{"formula": "amorphous InGaZnO4 quenched at 270 K/ps", "case": "Ga atom (bonded to 5 O; 2.61 Å from the defect) at interstitial H (charge +1; as a hydroxyl; nearest metals Ga at 2.5 Å, Ga at 2.6 Å, Ga at 2.7 Å, In at 2.8 Å and Zn at 2.8 Å)", "xc": "DFT (r2SCAN)", "remark": "such values missed their lab check; a learned potential made the glass", "nuclear quadrupole coupling constant C_Q of ⁷¹Ga [MHz]": -33.0, "EFG asymmetry parameter η": 0.38}
{"formula": "amorphous multicomponent oxide with In, Ga and Zn cations in a mole ratio of 1:1:2", "case": "Ga atom (bonded to 4 O; 2.90 Å from the defect) at interstitial H (charge +1; as a hydroxyl; nearest metals Ga at 2.4 Å, Zn at 2.5 Å, Zn at 2.6 Å, Zn at 2.8 Å and Ga at 2.9 Å)", "xc": "HSE06 on r2SCAN geometries", "remark": "such values missed their lab check; a learned potential made the glass", "nuclear quadrupole coupling constant C_Q of ⁷¹Ga [MHz]": 17.4}
{"formula": "amorphous multicomponent oxide with In, Ga and Zn cations in a mole ratio of 2:2:1", "case": "Ga atom (bonded to 4 O; 2.51 Å from the defect) at interstitial H (charge -1; as H on metal; nearest metals Ga at 1.5 Å, Ga at 2.5 Å, In at 2.6 Å, In at 3.0 Å and In at 3.1 Å)", "xc": "DFT (r2SCAN)", "remark": "such values missed their lab check; a learned potential made the glass; usually not the lowest form at this charge; includes a lasting rearrangement of the glass; the sign means little, as η is near 1", "nuclear quadrupole coupling constant C_Q of ⁷¹Ga [MHz]": 15.2, "EFG asymmetry parameter η": 0.98}
{"formula": "amorphous In-Ga oxide (In:Ga = 3:1)", "case": "Ga atom (bonded to 4 O at 1.82 to 1.87 Å), defect-free, quenched sample 4", "xc": "LAK on r2SCAN geometries", "remark": "such values missed their lab check; a learned potential made the glass", "nuclear quadrupole coupling constant C_Q of ⁷¹Ga [MHz]": 9.1}
{"formula": "amorphous multicomponent oxide with In, Ga and Zn cations in a mole ratio of 2:1:1", "case": "Ga atom (bonded to 4 O at 1.81 to 1.87 Å), melt-quench model no. 6, without defects", "xc": "HSE06 on r2SCAN geometries", "remark": "such values missed their lab check; a learned potential made the glass; the sign means little, as η is near 1", "nuclear quadrupole coupling constant C_Q of ⁷¹Ga [MHz]": -12.8}
{"formula": "amorphous In-Ga-Zn oxide (In:Ga:Zn = 4:1:1)", "case": "Ga atom (bonded to 4 O; to 5 O without the defect; 2.38 Å from the defect) at an O vacancy holding two H (charge +2; as one H on metal and a hydroxyl; the missing O was bonded to 3 In and 1 Ga; nearest metals In at 2.2 Å, In at 2.2 Å, In at 2.3 Å, Ga at 2.4 Å and In at 3.1 Å)", "xc": "DFT (r2SCAN)", "remark": "such values missed their lab check; a learned potential made the glass; the sign means little, as η is near 1", "nuclear quadrupole coupling constant C_Q of ⁷¹Ga [MHz]": 13.1, "EFG asymmetry parameter η": 0.90}
{"formula": "amorphous multicomponent oxide with In, Ga and Zn cations in a mole ratio of 2:3:1", "case": "Ga atom (bonded to 5 O at 1.88 to 2.03 Å), melt-quench model no. 1, without defects", "xc": "HSE06 on r2SCAN geometries", "remark": "such values missed their lab check; a learned potential made the glass; the sign means little, as η is near 1", "nuclear quadrupole coupling constant C_Q of ⁷¹Ga [MHz]": 11.3}
{"formula": "amorphous Ga2O3", "case": "Ga atom (bonded to 5 O at 1.87 to 2.06 Å), defect-free, quenched sample 2", "xc": "DFT (r2SCAN)", "remark": "such values missed their lab check; a learned potential made the glass", "nuclear quadrupole coupling constant C_Q of ⁷¹Ga [MHz]": 10.0, "EFG asymmetry parameter η": 0.80}
{"formula": "amorphous multicomponent oxide with In, Ga and Zn cations in a mole ratio of 1:2:1", "case": "Ga atom (bonded to 4 O; 3.87 Å from the defect) at an O vacancy (charge +2; the missing O was bonded to 3 Ga; nearest metals Ga at 2.5 Å, Ga at 2.7 Å, Ga at 3.3 Å, Zn at 3.3 Å and Zn at 3.4 Å)", "xc": "HSE06 on r2SCAN geometries", "remark": "such values missed their lab check; a learned potential made the glass; includes a lasting rearrangement of the glass", "nuclear quadrupole coupling constant C_Q of ⁷¹Ga [MHz]": 13.5}
{"formula": "a-Ga-Zn-O (cation ratio Ga:Zn = 5:1)", "case": "Ga atom (bonded to 5 O; 3.40 Å from the defect) at an O vacancy holding one H (charge +1; as H on metal; the missing O was bonded to 2 Ga and 1 Zn; nearest metals Ga at 1.9 Å, Ga at 2.0 Å, Ga at 3.2 Å, Ga at 3.3 Å and Zn at 3.5 Å)", "xc": "DFT (r2SCAN)", "remark": "such values missed their lab check; a learned potential made the glass", "nuclear quadrupole coupling constant C_Q of ⁷¹Ga [MHz]": 12.5, "EFG asymmetry parameter η": 0.61}
{"formula": "amorphous multicomponent oxide with In, Ga and Zn cations in a mole ratio of 1:3:2", "case": "Ga atom (bonded to 4 O; 3.61 Å from the defect) at an O vacancy holding one H (charge -1; as H on metal; the missing O was bonded to 1 In and 2 Ga; nearest metals Ga at 1.5 Å, Ga at 1.7 Å, In at 2.7 Å, Zn at 3.1 Å and In at 3.5 Å)", "xc": "DFT (r2SCAN)", "remark": "such values missed their lab check; a learned potential made the glass; metals trap two of the electrons, and in HSE06 such forms are almost never as stable as charge +1", "nuclear quadrupole coupling constant C_Q of ⁷¹Ga [MHz]": 17.0, "EFG asymmetry parameter η": 0.38}
{"formula": "a-In-Ga-O (cation ratio In:Ga = 1:2)", "case": "Ga atom (bonded to 4 O at 1.80 to 1.86 Å), melt-quench model no. 2, without defects", "xc": "DFT (r2SCAN)", "remark": "such values missed their lab check; a learned potential made the glass", "nuclear quadrupole coupling constant C_Q of ⁷¹Ga [MHz]": 17.7, "EFG asymmetry parameter η": 0.42}
{"formula": "a-In-Ga-O (cation ratio In:Ga = 1:1)", "case": "Ga atom (neighbours O at 1.85, 1.91, 1.93, 1.95 and 1.96 Å; nearest metal Ga at 2.94 Å; 2.54 Å from the defect) at interstitial H (charge +1; as a hydroxyl; nearest metals Ga at 2.5 Å, Ga at 2.6 Å, In at 2.7 Å, In at 3.0 Å and In at 3.0 Å)", "xc": "LAK on r2SCAN geometries", "remark": "such values missed their lab check; a learned potential made the glass", "nuclear quadrupole coupling constant C_Q of ⁷¹Ga [MHz]": 7.1, "EFG asymmetry parameter η": 0.89}
{"formula": "a-Ga-Zn-O (cation ratio Ga:Zn = 2:1)", "case": "Ga atom (bonded to 4 O at 1.79 to 1.91 Å), melt-quench model no. 1, without defects", "xc": "r2SCAN with semicore states", "remark": "such values missed their lab check; a learned potential made the glass", "nuclear quadrupole coupling constant C_Q of ⁷¹Ga [MHz]": 25.4}
{"formula": "a-In-Ga-O (cation ratio In:Ga = 1:5)", "case": "Ga atom (bonded to 4 O at 1.84 to 1.94 Å), melt-quench model no. 2, without defects", "xc": "r2SCAN with semicore states", "remark": "such values missed their lab check; a learned potential made the glass", "nuclear quadrupole coupling constant C_Q of ⁷¹Ga [MHz]": 13.9}
{"formula": "amorphous In-Ga-Zn oxide (In:Ga:Zn = 3:2:1)", "case": "Ga atom (bonded to 5 O and 1 H; to 6 O without the defect; 1.98 Å from the defect) at an O vacancy holding one H (charge -1; as H on metal; the missing O was bonded to 3 In and 1 Ga; nearest metals Ga at 2.0 Å, In at 2.3 Å, In at 2.3 Å, In at 2.8 Å and Zn at 3.5 Å)", "xc": "LAK on r2SCAN geometries", "remark": "such values missed their lab check; a learned potential made the glass; it may ionize in a larger cell; metals trap two of the electrons, and in HSE06 such forms are almost never as stable as charge +1; includes a lasting rearrangement of the glass; the sign means little, as η is near 1", "nuclear quadrupole coupling constant C_Q of ⁷¹Ga [MHz]": -11.9}